Simulation summary

An O atom (bonded to 3 Ga; 3.34 Å from the defect) at interstitial H (charge -1; as a hydroxyl; nearest metals Ga at 2.5 Å, Ga at 2.6 Å, In at 2.9 Å, In at 3.1 Å and Ga at 3.3 Å) in amorphous In-Ga oxide (In:Ga = 1:2) was studied in HSE06 on r2SCAN geometries (remark: such values missed their lab check; a learned potential made the glass; it may ionize in a larger cell; metals trap two of the electrons, and in HSE06 such forms are almost never as stable as charge +1), where its quadrupole coupling C_Q of ¹⁷O equals 4.81 MHz. Within r2SCAN, an O atom (bonded to 2 In and 1 Ga; to 3 In and 1 Ga without the defect; 1.94 Å from the defect) at an O vacancy (charge +2; the missing O was bonded to 2 In and 1 Ga; nearest metals In at 2.1 Å, In at 2.7 Å, Ga at 3.0 Å, Ga at 3.0 Å and Ga at 3.2 Å) in amorphous In-Ga oxide (In:Ga = 1:1) (remark: such values missed their lab check; a learned potential made the glass; includes a lasting rearrangement of the glass) is found to have a quadrupole coupling C_Q of ¹⁷O of 4.93 MHz and a field-gradient asymmetry η of 0.42. An O atom (bonded to 1 In and 2 Ga; 2.37 Å from the defect) at interstitial H (charge -1; as H on metal; nearest metals Ga at 1.5 Å, Ga at 2.5 Å, Ga at 2.7 Å, In at 2.9 Å and In at 3.2 Å) in amorphous oxide with a metal composition of In:Ga:Zn = 2:3:1 was studied in r2SCAN (remark: such values missed their lab check; a learned potential made the glass; usually not the lowest form at this charge), where its quadrupole coupling C_Q of ¹⁷O equals 4.52 MHz and its field-gradient asymmetry η equals 0.62. An O atom (bonded to 3 Ga; 3.58 Å from the defect) at interstitial H (charge -1; as a hydroxyl; nearest metals Ga at 2.3 Å, In at 2.4 Å, In at 2.5 Å, In at 2.7 Å and In at 2.8 Å) in amorphous In-Ga oxide (In:Ga = 2:1) was studied in r2SCAN (remark: such values missed their lab check; a learned potential made the glass; it may ionize in a larger cell; metals trap two of the electrons, and in HSE06 such forms are almost never as stable as charge +1), where its quadrupole coupling C_Q of ¹⁷O equals 5.93 MHz and its field-gradient asymmetry η equals 0.34. Within HSE06 on r2SCAN geometries, an O atom (bonded to 2 In and 2 Zn; 3.95 Å from the defect) at an O vacancy holding one H (charge +1; as H on metal; the missing O was bonded to 3 In and 2 Zn; nearest metals Zn at 1.9 Å, In at 2.1 Å, In at 2.5 Å, In at 2.7 Å and Zn at 2.7 Å) in amorphous In-Zn oxide (In:Zn = 1:2) (remark: such values missed their lab check; a learned potential made the glass) is found to have a quadrupole coupling C_Q of ¹⁷O of -3.50 MHz. Within r2SCAN, an O atom (bonded to 3 In and 1 Zn; 2.97 Å from the defect) at an O vacancy (charge 0; the missing O was bonded to 3 In and 1 Zn; nearest metals In at 2.0 Å, In at 2.1 Å, In at 2.5 Å, Zn at 2.8 Å and In at 3.0 Å) in amorphous In-Zn mixed oxide with a molar In-to-Zn ratio of 2:1 (remark: such values missed their lab check; a learned potential made the glass; it may ionize in a larger cell; the sign means little, as η is near 1) is found to have a quadrupole coupling C_Q of ¹⁷O of 2.77 MHz and a field-gradient asymmetry η of 0.90. An O atom (bonded to 4 In; 3.24 Å from the defect) at an O vacancy holding one H (charge -1; as H on metal; the missing O was bonded to 3 In; nearest metals In at 1.9 Å, In at 2.0 Å, In at 2.4 Å, In at 3.0 Å and Ga at 3.5 Å) in amorphous oxide with a metal composition of In:Ga:Zn = 3:2:1 was studied in HSE06 on r2SCAN geometries (remark: such values missed their lab check; a learned potential made the glass; metals trap two of the electrons, and in HSE06 such forms are almost never as stable as charge +1), where its quadrupole coupling C_Q of ¹⁷O equals 1.84 MHz. Within r2SCAN, an O atom (bonded to 1 In, 2 Ga and 1 Zn; 3.34 Å from the defect) at interstitial H (charge -1; as H on metal; nearest metals Zn at 1.7 Å, In at 1.9 Å, Zn at 2.9 Å, Zn at 3.4 Å and Ga at 3.5 Å) in amorphous In-Ga-Zn oxide (In:Ga:Zn = 2:1:3) (remark: such values missed their lab check; a learned potential made the glass; usually not the lowest form at this charge; includes a lasting rearrangement of the glass) is found to have a quadrupole coupling C_Q of ¹⁷O of 2.59 MHz and a field-gradient asymmetry η of 0.81. Within r2SCAN, an O atom (bonded to 2 Ga and 1 Zn; 3.24 Å from the defect) at an O vacancy with one H 4.0 Å away (charge -1; as H on metal; the missing O was bonded to 2 In and 1 Ga; the metals nearest to the vacant site are Zn at 1.7 Å, In at 2.0 Å, In at 2.5 Å, Zn at 3.0 Å and Ga at 3.5 Å) in non-crystalline InGaZnO4 formed by cooling at 270 kelvin per picosecond (remark: such values missed their lab check; a learned potential made the glass; it may ionize in a larger cell; metals trap two of the electrons, and in HSE06 such forms are almost never as stable as charge +1) is found to have a quadrupole coupling C_Q of ¹⁷O of 5.40 MHz and a field-gradient asymmetry η of 0.22. An O atom (bonded to 3 Ga; 3.09 Å from the defect) at an O vacancy (charge +2; the missing O was bonded to 3 Ga; nearest metals Ga at 2.4 Å, Ga at 2.5 Å, Ga at 2.7 Å, Ga at 3.1 Å and Ga at 3.7 Å) in non-crystalline Ga2O3 was studied in LAK on r2SCAN geometries (remark: such values missed their lab check; a learned potential made the glass; includes a lasting rearrangement of the glass), where its quadrupole coupling C_Q of ¹⁷O equals 6.20 MHz. An O atom (bonded to 2 In and 2 Zn; 2.97 Å from the defect) at an O vacancy holding two H (charge +2; as one H on metal and a hydroxyl; the missing O was bonded to 1 In, 1 Ga and 2 Zn; nearest metals Ga at 1.9 Å, Zn at 2.0 Å, In at 2.6 Å, Ga at 3.3 Å and Zn at 3.5 Å) in amorphous In-Ga-Zn oxide (In:Ga:Zn = 1:1:4) was studied in HSE06 on r2SCAN geometries (remark: such values missed their lab check; a learned potential made the glass; the structure isn't a minimum in HSE06), where its quadrupole coupling C_Q of ¹⁷O equals 2.04 MHz. Within r2SCAN with semicore states, an O atom (bonded to 2 Ga and 1 Zn at 1.87 to 1.92 Å) in amorphous Ga-Zn mixed oxide with a molar Ga-to-Zn ratio of 1:1 (pristine structure from quench run 7) (remark: such values missed their lab check; a learned potential made the glass) is found to have a quadrupole coupling C_Q of ¹⁷O of 4.60 MHz.